Simulation summary

Compound; Space group; Functional; Result
Mg2Au6Sn; C2/m; r²SCAN; "L* 87; a* 0.00; CIELAB b* 3; C*_ab 3"
CaLa2MoO6; P21/c, #14; r2SCAN+U shifted to the HSE06 gap; "n (λ = 589 nm, E at 7° to a) 2.23; refractive index at 589 nm for light polarized along b 2.28; refractive index at 589 nm for light polarized nearly perpendicular to the ab plane 2.32"
CaPt3O4; Pm-3n, #223; r²SCAN; "shear modulus G 59.2 GPa; Young's modulus of elasticity 162 GPa; Poisson ratio (ν) 0.37; density 11.7 g/cm^3; hydrostatic bulk modulus 208 GPa; Ranganathan–Ostoja-Starzewski anisotropy index 0.01"
Rb2ReF6; P-3m1, #164; r2SCAN shifted to the HSE06 gap; "n_o(589 nm) 1.55; n_c(589 nm) 1.52"
C14H19N2O2; Cc, #9; r2SCAN+rVV10; calculated bandgap 2.0 eV
Ca2Ni3IrSn4; P-4m2, #115; r²SCAN; "Ca 3d PDOS at E_F (states/eV/Ca atom) 0.32; Ni 3d PDOS at E_F (states/eV/Ni atom) 0.44; Ir 5d PDOS at E_F (states/eV/Ir atom) 0.51; Sn 5s PDOS at E_F (states/eV/Sn atom) 0.033; Sn 5p PDOS at E_F (states/eV/Sn atom) 0.36"
N2S4O2; P-1, #2; r2SCAN+rVV10; "density of states effective mass for electrons 5.1 m_e; effective conduction band density of states (300 K) 2.9e+20 cm⁻³; CB1–CB2 separation 0.08 eV; effective hole mass 5.4 m_e; hole DOS mass m_dh 4.7 m_e; N_V (300 K) 2.5e+20 cm⁻³"
Nb5Rh6Ga; Immm, #71; r²SCAN; "abs. cross section per particle volume (small sphere in water, 400–700 nm) 9.1 μm²/μm³; abs. cross section per particle volume (small sphere in water, 700–1350 nm) 3.1 μm²/μm³"